{"formula": "w-AlN with 18.8% Hf and 6.25% compensating vacancies on the cation sublattice", "case": "stress-free, one quasi-random Al36Hf9N48 cell, uniform polarization reversal through the layered hexagonal structure", "xc": "LDA", "remark": "not checked against measurements", "polarization switching barrier [meV per formula unit]": 68.0, "end-point energy difference of the switching path (final minus initial) at fixed dopant arrangement [meV per formula unit]": 11.4, "c-axis spontaneous polarization, half the polarization change on switching [μC/cm2]": 109.7}
{"formula": "La,Al-codoped polar orthorhombic (Pca2_1) HfO₂ with La on 3.12% and Al on 3.12% of the cation sites and compensating vacancies on 1.56% of the O sites", "case": "stress-free, one quasi-random Hf30LaAlO63 cell, uniform polarization reversal with oxygen crossing the cation planes, through Pbcm", "xc": "LDA", "remark": "not checked against measurements", "polarization switching barrier [meV per formula unit]": 149.7, "end-point energy difference of the switching path (final minus initial) at fixed dopant arrangement [meV per formula unit]": 2.7, "c-axis spontaneous polarization, half the polarization change on switching [μC/cm2]": 67.7}
{"formula": "ZnO (wurtzite), Cd content 33.3% of cation sites", "case": "stress-free, one quasi-random Zn32Cd16O48 cell, uniform polarization reversal through the layered hexagonal structure", "xc": "HSE06 on r2SCAN+rVV10 geometries", "remark": "not checked against measurements", "polarization switching barrier [meV per formula unit]": 113.9}
{"formula": "cation-codoped polar orthorhombic Hf₀.₅Zr₀.₅O₂ containing Lu (12.5% of cation sites) and Nb (12.5% of cation sites)", "case": "stress-free, one quasi-random Hf12Zr12Lu4Nb4O64 cell, uniform polarization reversal through the tetragonal structure", "xc": "HSE06 on r2SCAN+rVV10 geometries", "remark": "not checked against measurements", "polarization switching barrier [meV per formula unit]": 38.2}
{"formula": "polar orthorhombic (Pca21) Hf0.5Zr0.5O2 with Sc on 6.25% of the cation sites and compensating vacancies on 1.56% of the O sites", "case": "(111) film at +2% biaxial strain, one quasi-random Hf15Zr15Sc2O63 cell, lowest unconstrained path found for polarization reversal in 32 formula units", "xc": "HSE06 on r2SCAN+rVV10 geometries", "remark": "not checked against measurements; the path passes a structure below both polar states", "polarization switching barrier [meV per formula unit]": 24.6}
{"formula": "Mg/O co-substituted wurtzite Al₀.₇₅Sc₀.₂₅N (4.17% of cation sites Mg, 4.17% of anion sites O)", "case": "stress-free, one quasi-random Al34Sc12Mg2N46O2 cell, uniform polarization reversal through the layered hexagonal structure", "xc": "LDA", "remark": "not checked against measurements", "polarization switching barrier [meV per formula unit]": 75.8, "end-point energy difference of the switching path (final minus initial) at fixed dopant arrangement [meV per formula unit]": 9.2}
{"formula": "polar orthorhombic ZrO₂ with Ge substituting for 3.12% of the cations", "case": "stress-free, one quasi-random Zr31GeO64 cell, lowest unconstrained path found for polarization reversal in 32 formula units", "xc": "HSE06 on r2SCAN+rVV10 geometries", "remark": "not checked against measurements", "polarization switching barrier [meV per formula unit]": 15.7}
{"formula": "polar orthorhombic (Pca21) HfO2 with Sr on 3.12% of the cation sites and compensating vacancies on 1.56% of the O sites", "case": "(111) film at 0% biaxial strain, one quasi-random Hf31SrO63 cell, uniform polarization reversal with the polar and spacer layers swapping roles", "xc": "r2SCAN", "remark": "not checked against measurements; another path to the same state is lower", "polarization switching barrier [meV per formula unit]": 69.7}
{"formula": "polar orthorhombic (Pca21) HfO2 with Nb on 6.25% of the cation sites and N on 3.12% of the anion sites", "case": "stress-free, one quasi-random Hf30Nb2O62N2 cell, lowest unconstrained path found for polarization reversal in 32 formula units", "xc": "PBEsol", "remark": "not checked against measurements", "polarization switching barrier [meV per formula unit]": 59.9}
{"formula": "cation-codoped polar orthorhombic Hf₀.₅Zr₀.₅O₂ containing La (6.25% of cation sites) and Ta (6.25% of cation sites)", "case": "stress-free, one quasi-random Hf14Zr14La2Ta2O64 cell, uniform polarization reversal with the polar and spacer layers swapping roles", "xc": "r2SCAN", "remark": "not checked against measurements; another path to the same state is lower", "polarization switching barrier [meV per formula unit]": 47.1}
{"formula": "Al,Ge-codoped polar orthorhombic (Pca2_1) Hf₀.₅Zr₀.₅O₂ with Al on 6.25% and Ge on 3.12% of the cation sites and compensating vacancies on 1.56% of the O sites", "case": "stress-free, one quasi-random Zr15Hf14Al2GeO63 cell, uniform polarization reversal with the polar and spacer layers swapping roles", "xc": "r2SCAN", "remark": "not checked against measurements", "polarization switching barrier [meV per formula unit]": 27.3, "end-point energy difference of the switching path (final minus initial) at fixed dopant arrangement [meV per formula unit]": 17.1, "c-axis spontaneous polarization, half the polarization change on switching [μC/cm2]": 33.8}
{"formula": "polar orthorhombic (Pca21) ZrO2 with Sr on 3.12% of the cation sites and compensating vacancies on 1.56% of the O sites", "case": "(111) film at +1% biaxial strain, one quasi-random Zr31SrO63 cell, uniform polarization reversal through the tetragonal structure", "xc": "PBEsol", "remark": "not checked against measurements", "polarization switching barrier [meV per formula unit]": 28.9, "end-point energy difference of the switching path (final minus initial) at fixed dopant arrangement [meV per formula unit]": 18.2, "c-axis spontaneous polarization, half the polarization change on switching [μC/cm2]": 46.6}
{"formula": "polar orthorhombic (Pca21) HfO2 with Ce on 6.25% of the cation sites", "case": "(001) film at 0% biaxial strain, one quasi-random Hf30Ce2O64 cell, uniform polarization reversal through the tetragonal structure", "xc": "r2SCAN+rVV10", "remark": "not checked against measurements", "polarization switching barrier [meV per formula unit]": 75.0, "end-point energy difference of the switching path (final minus initial) at fixed dopant arrangement [meV per formula unit]": 3.3, "c-axis spontaneous polarization, half the polarization change on switching [μC/cm2]": 51.6}
{"formula": "wurtzite GaN with O on 6.25% of the anion sites and compensating vacancies on 2.08% of the cation sites", "case": "stress-free, Ga47N45O3 cell, uniform polarization reversal through the layered hexagonal structure", "xc": "r2SCAN+rVV10", "remark": "not checked against measurements", "polarization switching barrier [meV per formula unit]": 450.5, "end-point energy difference of the switching path (final minus initial) at fixed dopant arrangement [meV per formula unit]": 0.0}
{"formula": "Hf₀.₅Zr₀.₅O₂:La (Pca2₁, 6.25% cation-site substitution, 1.56% of O sites vacant for charge balance)", "case": "(001) film at -1% biaxial strain, one quasi-random Hf15Zr15La2O63 cell, uniform polarization reversal with the polar and spacer layers swapping roles", "xc": "r2SCAN", "remark": "not checked against measurements", "polarization switching barrier [meV per formula unit]": 56.1, "end-point energy difference of the switching path (final minus initial) at fixed dopant arrangement [meV per formula unit]": 33.6, "c-axis spontaneous polarization, half the polarization change on switching [μC/cm2]": 46.8}
{"formula": "wurtzite AlN with Mg on 8.33% of the cation sites and Hf on 8.33% of the cation sites", "case": "stress-free, one quasi-random Al40Mg4Hf4N48 cell, uniform polarization reversal through the layered hexagonal structure", "xc": "r2SCAN", "remark": "not checked against measurements", "polarization switching barrier [meV per formula unit]": 158.9, "end-point energy difference of the switching path (final minus initial) at fixed dopant arrangement [meV per formula unit]": 4.3, "c-axis spontaneous polarization, half the polarization change on switching [μC/cm2]": 124.1}
{"formula": "polar orthorhombic Hf₀.₅Zr₀.₅O₂ with Ge substituting for 6.25% of the cations", "case": "(111) film at 0% biaxial strain, one quasi-random Hf15Zr15Ge2O64 cell, uniform polarization reversal through the tetragonal structure", "xc": "LDA", "remark": "not checked against measurements", "polarization switching barrier [meV per formula unit]": 32.5, "end-point energy difference of the switching path (final minus initial) at fixed dopant arrangement [meV per formula unit]": 9.3, "c-axis spontaneous polarization, half the polarization change on switching [μC/cm2]": 49.2}
{"formula": "polar orthorhombic HfO₂ with Ti substituting for 6.25% of the cations", "case": "(001) film at -1% biaxial strain, one quasi-random Hf30Ti2O64 cell, lowest unconstrained path found for polarization reversal in 32 formula units", "xc": "r2SCAN+rVV10", "remark": "not checked against measurements", "polarization switching barrier [meV per formula unit]": 33.2}
{"formula": "polar orthorhombic HfO₂ with Si substituting for 6.25% of the cations", "case": "stress-free, one quasi-random Hf30Si2O64 cell, uniform polarization reversal with oxygen crossing the cation planes, through Pbcm", "xc": "LDA", "remark": "not checked against measurements", "polarization switching barrier [meV per formula unit]": 172.4, "end-point energy difference of the switching path (final minus initial) at fixed dopant arrangement [meV per formula unit]": 0.2, "c-axis spontaneous polarization, half the polarization change on switching [μC/cm2]": 79.0}
{"formula": "Ta-doped polar orthorhombic (Pca2_1) HfO₂ with Ta on 12.5% of the cation sites and compensating vacancies on 3.12% of the cation sites", "case": "stress-free, one quasi-random Hf27Ta4O64 cell, uniform polarization reversal through the tetragonal structure", "xc": "LDA", "remark": "not checked against measurements; the tetragonal structure is distorted", "polarization switching barrier [meV per formula unit]": 71.9, "end-point energy difference of the switching path (final minus initial) at fixed dopant arrangement [meV per formula unit]": 3.8, "c-axis spontaneous polarization, half the polarization change on switching [μC/cm2]": 59.7}
{"formula": "indium-doped wurtzite AlN (25% of cation sites) with dopants filling consecutive basal planes in turn", "case": "stress-free, Al36In12N48 cell, uniform polarization reversal through the layered hexagonal structure", "xc": "LDA", "remark": "not checked against measurements", "polarization switching barrier [meV per formula unit]": 354.3, "end-point energy difference of the switching path (final minus initial) at fixed dopant arrangement [meV per formula unit]": 0.3, "c-axis spontaneous polarization, half the polarization change on switching [μC/cm2]": 134.1}
{"formula": "ZrO₂:Co (Pca2₁, 6.25% cation-site substitution, 3.12% of O sites vacant for charge balance)", "case": "stress-free, one quasi-random Zr30Co2O62 cell, lowest unconstrained path found for polarization reversal in 32 formula units", "xc": "r2SCAN+rVV10", "remark": "not checked against measurements; its saddle is one of uniform reversal", "polarization switching barrier [meV per formula unit]": 20.1}
{"formula": "wurtzite GaN with Sc on 16.7% of the cation sites", "case": "(0001) film at +1% biaxial strain, one quasi-random Ga40Sc8N48 cell, lowest unconstrained path found for polarization reversal in 48 formula units", "xc": "HSE06 on r2SCAN+rVV10 geometries", "remark": "not checked against measurements", "polarization switching barrier [meV per formula unit]": 92.2}
{"formula": "polar orthorhombic (Pca21) HfO2 with Sc on 6.25% of the cation sites, compensating vacancies on 1.56% of the O sites and uncompensated vacancies on 1.56% of the O sites", "case": "stress-free, one quasi-random Hf30Sc2O62 cell, uniform polarization reversal with oxygen crossing the cation planes, through Pbcm", "xc": "LDA", "remark": "not checked against measurements", "polarization switching barrier [meV per formula unit]": 160.3, "end-point energy difference of the switching path (final minus initial) at fixed dopant arrangement [meV per formula unit]": 11.7, "c-axis spontaneous polarization, half the polarization change on switching [μC/cm2]": 66.9}
{"formula": "polar orthorhombic (Pca21) Hf0.5Zr0.5O2 with Mg on 3.12% of the cation sites and compensating vacancies on 1.56% of the O sites", "case": "(111) film at +1% biaxial strain, one quasi-random Zr16Hf15MgO63 cell, uniform polarization reversal with the polar and spacer layers swapping roles", "xc": "PBEsol", "remark": "not checked against measurements; the band's highest image may be no saddle; another path to the same state is lower", "polarization switching barrier [meV per formula unit]": 75.7}
{"formula": "polar orthorhombic ZrO₂ with Si substituting for 6.25% of the cations", "case": "(001) film at -1% biaxial strain, one quasi-random Zr30Si2O64 cell, lowest unconstrained path found for polarization reversal in 32 formula units", "xc": "PBEsol", "remark": "not checked against measurements; the path passes a structure below both polar states", "polarization switching barrier [meV per formula unit]": 1.3}
{"formula": "wurtzite Al0.83Sc0.17N with In on 2.08% of the cation sites", "case": "stress-free, one quasi-random Al39Sc8InN48 cell, lowest unconstrained path found for polarization reversal in 48 formula units", "xc": "r2SCAN", "remark": "not checked against measurements", "polarization switching barrier [meV per formula unit]": 78.6}
{"formula": "GaN (wurtzite), Gd content 25% of cation sites", "case": "stress-free, one quasi-random Ga36Gd12N48 cell, lowest unconstrained path found for polarization reversal in 48 formula units", "xc": "HSE06 on r2SCAN+rVV10 geometries", "remark": "not checked against measurements", "polarization switching barrier [meV per formula unit]": 76.1}
{"formula": "polar orthorhombic (Pca21) HfO2 with Al on 6.25% of the cation sites and compensating vacancies on 1.56% of the O sites", "case": "(001) film at -3% biaxial strain, one quasi-random Hf30Al2O63 cell, uniform polarization reversal through the tetragonal structure", "xc": "r2SCAN+rVV10", "remark": "not checked against measurements", "polarization switching barrier [meV per formula unit]": 89.3, "end-point energy difference of the switching path (final minus initial) at fixed dopant arrangement [meV per formula unit]": 40.0, "c-axis spontaneous polarization, half the polarization change on switching [μC/cm2]": 54.7}
{"formula": "ZrO₂:Ca (Pca2₁, 3.12% cation-site substitution, 1.56% of O sites vacant for charge balance)", "case": "(001) film at -1% biaxial strain, one quasi-random Zr31CaO63 cell, uniform polarization reversal through the tetragonal structure", "xc": "PBEsol", "remark": "not checked against measurements", "polarization switching barrier [meV per formula unit]": 32.4, "end-point energy difference of the switching path (final minus initial) at fixed dopant arrangement [meV per formula unit]": 14.7, "c-axis spontaneous polarization, half the polarization change on switching [μC/cm2]": 52.2}
{"formula": "Hf/C co-substituted wurtzite AlN (4.17% of cation sites Hf, 4.17% of anion sites C)", "case": "stress-free, one quasi-random Al46Hf2C2N46 cell, lowest unconstrained path found for polarization reversal in 48 formula units", "xc": "LDA", "remark": "not checked against measurements", "polarization switching barrier [meV per formula unit]": 82.8}
{"formula": "Al-doped polar orthorhombic (Pca2_1) Hf₀.₅Zr₀.₅O₂ with Al on 6.25% of cation sites, compensating vacancies on 1.56% and uncompensated vacancies on 3.12% of the O sites", "case": "stress-free, one quasi-random Hf15Zr15Al2O61 cell, lowest unconstrained path found for polarization reversal in 32 formula units", "xc": "HSE06 on r2SCAN+rVV10 geometries", "remark": "not checked against measurements; the saddle is unconfirmed; a path that begins at a vacancy wasn't tried", "polarization switching barrier [meV per formula unit]": 74.2}